[r²SCAN] CSi3 (P21/m): mean distance between the carbon site and the 4 closest atoms = 1.929 Å